Q: What does r2SCAN meta-GGA give for W2Sm2C3 [C2/m, #12]?
A: The bulk modulus B is 170 GPa.

Task: estimate the r2SCAN+rVV10 result for ZnPbF6 [R-3, #148].
Answer: bulk modulus B 37 GPa

Q: What does r2SCAN meta-GGA give for CeSiO [R-3m, #166]?
A: The bulk modulus B is 79 GPa.

Q: What does r2SCAN meta-GGA give for Pt2Pd3Sb [Cmmm, #65]?
A: The bulk modulus B is 195 GPa.

Task: estimate the r2SCAN meta-GGA result for Sn2Ga2Ca3 [Immm, #71].
Answer: bulk modulus B 46 GPa

Task: estimate the r2SCAN+rVV10 result for Cd5SeS4 [I-4m2].
Answer: bulk modulus B 61 GPa

Task: estimate the r2SCAN+rVV10 result for MgCa5O6 [C2/m, #12].
Answer: bulk modulus B 125 GPa

Q: What does r2SCAN+rVV10 give for NbHf2Ge2 [P4/mbm, #127]?
A: The bulk modulus B is 162 GPa.

Q: What does r2SCAN meta-GGA give for Ti4P3 [I-43d, #220]?
A: The bulk modulus B is 158 GPa.

Task: estimate the r2SCAN meta-GGA result for Zn15FeHf16O48 [P1].
Answer: bulk modulus B 199 GPa

Q: What does DFT (PBEsol) give for face-centered cubic Pb?
A: The bulk modulus B is 47 GPa.
Experimentally, it has a bulk modulus of 44 GPa (approximate value).

Q: What does r2SCAN meta-GGA give for V3KO7 [C2/m, #12]?
A: The bulk modulus B is 73 GPa.

Q: What does DFT (PBEsol) give for Ni3Sr [R-3m, #166]?
A: The bulk modulus B is 105 GPa.

Task: estimate the r2SCAN+D4 result for Ta2ScS6 [C2/m, #12].
Answer: bulk modulus B 37 GPa

Q: What does r2SCAN meta-GGA give for RhFe7Se16 [R-3, #148]?
A: The bulk modulus B is 127 GPa.

Task: estimate the r2SCAN meta-GGA result for IrCoTa [P63/mmc, #194].
Answer: bulk modulus B 275 GPa

Task: estimate the r2SCAN+rVV10 result for ZnCu2GeTe2Se2 [C2, #5].
Answer: bulk modulus B 64 GPa

Task: estimate the r2SCAN meta-GGA result for RuAsSe [P21/c].
Answer: bulk modulus B 149 GPa

Q: What does r2SCAN meta-GGA give for AlZn2Ti2 [I4/mmm, #139]?
A: The bulk modulus B is 112 GPa.

Q: What does r2SCAN meta-GGA give for Sn6Cu23 [Fm-3m, #225]?
A: The bulk modulus B is 107 GPa.

Q: What does r2SCAN meta-GGA give for Mg2PN3 [Cmc21, #36]?
A: The bulk modulus B is 162 GPa.

Task: estimate the r2SCAN+rVV10 result for β-SrNH.
Answer: bulk modulus B 61 GPa

Q: What does r2SCAN meta-GGA give for Cu4ZnAl5 [P-3m1]?
A: The bulk modulus B is 118 GPa.

Q: What does r2SCAN meta-GGA give for AgGdSe2 [R-3m, #166]?
A: The bulk modulus B is 60 GPa.